Simulation summary

Formula & System & Method & Stretched Mo-C bond length in the TS geometry (bond breaking) [Å] & Magnitude of the imaginary vibrational wavenumber at the saddle point, slab kept rigid [cm^-1] & net Bader charge of the adsorbate at the transition state [e] & Change in forward activation energy on including zero-point energy [eV] \\
\hline
acac loss from adsorbed MoO(acac), giving MoO* + acac*, on Mo(321) & acac: acetylacetonate & rev-vdW-DF2 & 3.02 & 74 & -1.77 & 0.02 \\